According to optB88-vdW, O6PbSn2Sr (I-42m) has a formation energy of -1.99 eV per atom. At the PET-MAD-S 1.6 (machine-learned potential) level, HgPb2Se4Sn (P2/m) shows a formation energy of -0.47 eV per atom. According to LDA, a sheet of VTeI (P21/m) (1 layer) (remark: doubtful: it includes the strain energy of another functional's geometry) has a formation energy of -0.43 eV per atom. At the r²SCAN level, Ag3AsK3Sb (R3m) shows a formation energy of -0.43 eV per atom. At the vdW-DF3-opt2 level, LaSc5Zn4 (P4/mmm) (remark: doubtful: it includes the strain energy of another functional's geometry) shows a formation energy of -0.30 eV per atom. According to GGA-PBEsol, CdZn2STeSe (Cm) has a formation energy of -0.57 eV per atom. At the GGA-PBEsol level, Mn6SiV5 (Cmmm) shows a formation energy of -0.41 eV per atom. According to r²SCAN, Sc4Ti2Zn7 (R3m) (remark: doubtful) has a formation energy of -0.25 eV per atom. According to rVV10, Nb2PtS4Se2 (C2/m) has a formation energy of -0.86 eV per atom. At the HSE06 level, SrPdZnSn2 (P4/nmm) (remark: doubtful: it includes the strain energy of another functional's geometry) shows a formation energy of -0.63 eV per atom. At the LDA level, MgSb4Sr4Zn (Cm) (remark: doubtful: it includes the strain energy of another functional's geometry) shows a formation energy of -0.90 eV per atom. According to HSE06, PdSc (Cmcm) (remark: doubtful: it includes the strain energy of another functional's geometry) has a formation energy of -1.02 eV per atom. When PdSc (phase not stated) is measured, the formation enthalpy is -179 kJ/mol (298 K, high temperature calorimetry). According to r²SCAN, NV8 (P4_2/mnm) has a formation energy of -0.39 eV per atom. According to LDA, AlCuPtTi (F-43m) (remark: doubtful: it includes the strain energy of another functional's geometry) has a formation energy of -0.73 eV per atom. At the r2SCAN+SOC level, Ca5SrZn6 (Cmmm) (remark: doubtful: it includes the strain energy of another functional's geometry) shows a formation energy of -0.21 eV per atom. According to r²SCAN, TlIn4I5 (Immm) has a formation energy of -0.67 eV per atom. At the BLYP+D3(BJ) level, Ba2O6SeZn (Fm-3m) shows a formation energy of -1.88 eV per atom. According to r²SCAN, Rb4Li4SeSTe2 (I4mm) has a formation energy of -1.30 eV per atom. According to LAK, β-P2Zn (remark: doubtful: it includes the strain energy of another functional's geometry) has a formation energy of -0.37 eV per atom. In the lab, P2Zn (phase not stated) shows a formation enthalpy of -101.7 kJ/mol (298 K, relative to white phosphorus). At the PET-OMat-S (machine-learned potential) level, Fe4PdPt5 (P4/mmm) shows a formation energy of -0.22 eV per atom. According to OFR2, Cu3Ga3Pd (P6_3/m) (remark: doubtful: it includes the strain energy of another functional's geometry) has a formation energy of -0.21 eV per atom. At the GGA-PBEsol level, MoP2Sb2W (Cm) shows a formation energy of -0.22 eV per atom. At the PET-MAD-S 1.6 (machine-learned potential) level, As2Pd8Sn (P-1) shows a formation energy of -0.43 eV per atom. At the PET-MAD-S 1.6 (machine-learned potential) level, Zr3Pd3PtAs4 (Cm) shows a formation energy of -0.83 eV per atom.